Calculated properties

[r²SCAN] La4RhIn [C2/c]: formation energy per atom = -0.51 eV per atom
[HSE] ordered In0.8Ga0.2Te [Immm, no. 71] (remark: doubtful: it includes the strain energy of another functional's geometry): formation energy per atom = -0.32 eV per atom
[SevenNet-l3i5 (machine-learned potential)] L21 HfNi2Ga: formation energy per atom = -0.58 eV per atom
[BEEF-vdW] Sc5TiAs6 [C2/m, no. 12] (remark: doubtful: it includes the strain energy of another functional's geometry): formation energy per atom = -1.24 eV per atom
[SevenNet-l3i5 (machine-learned potential)] AgNCO [R-3]: formation energy per atom = 0.28 eV per atom
[HSE] RbK2NbO4 [I-42m, no. 121] (remark: doubtful: it includes the strain energy of another functional's geometry): formation energy per atom = -2.22 eV per atom
[r²SCAN+D3(BJ)] In2Ga4Te3S3 [Cm]: formation energy per atom = -0.55 eV per atom
[GGA-PBEsol] MgRhCoSi [F-43m]: formation energy per atom = -0.55 eV per atom
[HSE] ThNCl [P4/nmm]: formation energy per atom = -2.28 eV per atom
[DFT-LDA] Co2Pt3Ni [P4/mmm, no. 123] (remark: doubtful: it includes the strain energy of another functional's geometry): formation energy per atom = -0.06 eV per atom
[MS-PBEl] ThPd2Ge2 [I4/mmm] (remark: doubtful: it includes the strain energy of another functional's geometry): formation energy per atom = -0.88 eV per atom
[PET-OMat-S (machine-learned potential)] MoFeRhNi [I-4m2, no. 119]: formation energy per atom = -0.09 eV per atom
[DFT-LDA] NbCoNi3Ag [R3m, no. 160]: formation energy per atom = -0.16 eV per atom
[PET-OMAD-S (machine-learned potential)] HfTaNb [P3m1]: formation energy per atom = 0.06 eV per atom
[SCAN+rVV10] Pd8As2P [C2/m] (remark: doubtful: it includes the strain energy of another functional's geometry): formation energy per atom = -0.44 eV per atom
[SevenNet-0 (machine-learned potential)] ordered In0.5Ga0.5Te [I4/mcm, no. 140]: formation energy per atom = -0.32 eV per atom
[SevenNet-l3i5 (machine-learned potential)] MgMo4Ir5 [P4/mmm, no. 123]: formation energy per atom = -0.31 eV per atom
[GGA-PBEsol] K3AgAu2As2 [C2/m, no. 12]: formation energy per atom = -0.42 eV per atom
[PET-OMat-S (machine-learned potential)] LaPdZn2Si [Imm2, no. 44]: formation energy per atom = -0.62 eV per atom
[HSE] Nb2GeO6 [Cc, no. 9]: formation energy per atom = -2.39 eV per atom
[r²SCAN] Sc6In2N [Fm-3m, no. 225]: formation energy per atom = -0.85 eV per atom
[HSE] La4Si3 [I-43d, no. 220]: formation energy per atom = -0.77 eV per atom
[DFT-LDA] NaCdAs [Pnma, no. 62] (remark: doubtful: it includes the strain energy of another functional's geometry): formation energy per atom = -0.40 eV per atom
[PET-OMat-S (machine-learned potential)] Ti6Cu4InPb5 [Amm2]: formation energy per atom = 0.05 eV per atom